Calculated properties

low-density a-InGaZnO$_{4}$ (ρ = 5.24 g/cm³), O atom (bonded to 2 In, 1 Ga and 1 Zn; 3.90 Å from the defect) at an O vacancy holding one H (charge -1; as H on metal; the missing O was bonded to 1 In, 1 Ga and 1 Zn; nearest metals Zn at 1.5 Å, Ga at 1.9 Å, In at 2.2 Å, Zn at 2.7 Å and In at 3.1 Å)
functional: LAK on r2SCAN geometries
remark: such values missed their lab check; a learned potential made the glass; metals trap two of the electrons, and in HSE06 such forms are almost never as stable as charge +1
¹⁷O QCC (C_Q): 1.66 MHz